bare W(100) slab, one impact of a neutral 25 eV He atom, normal incidence, impact line 1.86 Å from one top W atom and 1.99 Å from another top W atom, slab at 0 K, at peak force on the projectile
functional: r2SCAN+rVV10 on r2SCAN geometries
remark: not checked against measurements; one trajectory, not a mean
relative potential energy (reference: substrate at rest, projectile far from the surface): 22.37 eV

Cl-terminated Si(100)-(2×1) (one Cl per dimer atom), one impact of a neutral 50 eV Xe atom, normal incidence aimed 1.91 Å from one Si and 0.14 Å from another, these lying 1.2 Å and 2.5 Å below the top respectively, slab at 0 K, at F_max on the projectile
functional: RPBE on r2SCAN geometries
remark: not checked against measurements; one trajectory, not a mean
relative potential energy (reference: substrate at rest, projectile far from the surface): 16.62 eV

rearranged form of amorphous Si3N4 with F and NH, one impact of a neutral 35 eV Ar atom, incident along the normal, on a line that passes 1.77 Å from H 0.7 Å above the top and 1.30 Å from N at the top, slab at 0 K, at the moment of the greatest force on the projectile
functional: r2SCAN+rVV10 on r2SCAN geometries
remark: not checked against measurements; one trajectory, not a mean; a learned potential made the glass
relative potential energy (reference: substrate at rest, projectile far from the surface): 15.74 eV

free monolayer of h-BN, one impact of a neutral 50 eV Ar atom, incident at 75° from the normal, on a line that passes 1.94 Å from N at the top and 1.56 Å from B at the top, slab at 0 K, at the moment of the greatest force on the projectile
functional: PBEsol on r2SCAN geometries
remark: not checked against measurements; one trajectory, not a mean
relative potential energy (reference: substrate at rest, projectile far from the surface): 2.79 eV